Computed values

## trigonal YOF, P$_{F}$ center
G₀W₀@r²SCAN + r²SCAN relaxation energies results
remark: an unsure finite-size correction; the host's gap may be too narrow; not converged with the cell's size; not checked against measurements
charge-state transition level (6+/4+) referenced to the VBM: 2.48 eV
charge-state transition level (4+/2+) referenced to the VBM: 3.67 eV

## isolated Sn atom on defective free-standing ML 1T-TiS$_2$ (one V_S, upper S sublayer), at the transition state for passing through
r²SCAN+rVV10 results
atom height above the monolayer mid-plane: -1.78 Å
q$_{Bader}$(Sn): 1.15 e
Hirshfeld magnetic moment of Sn: 0.34 Bohr magnetons
net spin magnetization: 2.01 Bohr magnetons
closest Sn–S distance: 2.37 Å
E$_{def}$ of the sheet: 4.56 eV